First-principles data

Na2CrO4 (Cmcm) | r2SCAN | density ρ: 2.84 g/cc | decomposition energy ΔE$_d$ (compound minus competing phases): -134 meV per atom | E$_{coh}$ per atom: 4.49 eV/atom; vs experiment: density 2.72 g/cm³, cohesive energy 2950.1 kJ/mol (enthalpy of atomisation at 298.15 K)
MoOsV$_2$ (Fm$\bar{3}$m, No. 225) | r2SCAN | density ρ: 11.63 g/cc | decomposition energy ΔE$_d$ (compound minus competing phases): -44 meV per atom | E$_{coh}$ per atom: 6.11 eV/atom | DOS(E$_F$): 0.33 per eV per atom
Ga$_3$In$_2$O$_{12}$Y$_3$ garnet | r2SCAN | density ρ: 5.98 g/cc | decomposition energy ΔE$_d$ (compound minus competing phases): -9 meV per atom | E$_{coh}$ per atom: 5.73 eV/atom
BaIn$_3$Pd$_2$ (P6/mmm, No. 191) | r2SCAN | density ρ: 8.03 g/cc | decomposition energy ΔE$_d$ (compound minus competing phases): 47 meV per atom | E$_{coh}$ per atom: 3.51 eV/atom | DOS(E$_F$): 0.58 per eV per atom